CdHgS4Sn2 (P2/m) by HSE => computed E_gap 0.0 eV
GeNSc4Sn (Cmcm) by HSE03 => computed E_gap 0.0 eV
Mg2PdSn2 (I41/amd), (001) facet, thickness t = 14.7 Å by r2SCAN+D3(BJ)-ATM => computed E_gap 0.0 eV
AgF6K (R-3m), (11-20) facet, thickness t = 3.8 Å by GGA-PBEsol => computed E_gap 1.5 eV
Bi2SeTe2 (P21/m), (010) facet, thickness t = 10.8 Å by HSE12s (remark: doubtful: the cell's symmetry or starting geometry may have kept it from a lower structure) => computed E_gap 0.7 eV [measured: Bi2SeTe2 (R-3m): band gap = 0.3 eV (n-type)]
RbLiHgF6 (P312), (11-20) surface, 8.1 Å film by HSE12s+SOC => computed E_gap 0.5 eV
SbTeTi (Immm) by HSE => computed E_gap 0.0 eV
NiNbO4 (C2/m) by HSE03 => computed E_gap 0.0 eV